First-principles data

crystal & space group & system & theory & remark & surface energy [J/m2] \\
\hline
Zr8N2O3 & C2/m & (110) surface, 5.5 Å film & vdW-DF-cx & doubtful: it includes the strain energy of another functional's geometry & 2.3 \\
CaNi$_{2}$In$_{2}$(100) surface & #139 & 6.5 Å film & vdW-DF & doubtful: it includes the strain energy of another functional's geometry & 0.8 \\
ordered Ta$_{0.75}$Nb$_{0.25}$P(100) surface & #44 & 8.2 Å film & PET-OMat-S (machine-learned potential) & - & 2.3 \\
Ba$_{4}$SnP(101) surface & #123 & 13.7 Å film & MACE-MPA-0 (machine-learned potential) & - & 0.2 \\